Compound & System & Functional & Remark & Ti 2p3/2 BE shift from the substrate signal [eV] \\
\hline
bare TiSi$_{2}$ (001) substrate (C54 phase) & surface Ti atom (bonded to 5 Si, and to 2 C of the adsorbate; level with the adsorbate-free surface's top heavy atom) beside intact adsorbed Mo(CO)6, coverage 0.64 per nm² & PBEsol ΔSCF on r2SCAN+rVV10 geometries & its lab check passed, but had no case like this; the thin slab distorts; the surface is metastable, as it has a lower form; at best metastable, as a reacted form is lower & 0.65 \\